compound	space group	case	functional	result
TaMnPtRh	I-4m2	-	r²SCAN	density of electronic states g(E) within roughly 0.4 eV on either side of the Fermi level 0.577 states/eV per atom; VRH shear modulus G 87.23 GPa; VRH Young's modulus 230.3 GPa; highest Gamma-point phonon wavenumber of the calculated cell 225.3 1/cm; maximum atom-resolved spin moment 3.924 μB; Poisson's ratio (Hill) 0.320
Ca7In3O2	Cmmm	at 1 GPa	r²SCAN	density of electronic states g(E) within roughly 0.4 eV on either side of the Fermi level 0.297 states/eV per atom
HfTi2Si3	P-1, No. 2	-	MS-PBEl	density of electronic states g(E) within roughly 0.4 eV on either side of the Fermi level 0.403 states/eV per atom
Pd3PtNi6	Cm, No. 8	Cm order with 36% unlike pairs	r2SCAN+rVV10	density of electronic states g(E) within roughly 0.4 eV on either side of the Fermi level 0.880 states/eV per atom; DOS spin polarization near EF -64.63 %; maximum atom-resolved spin moment 1.003 μB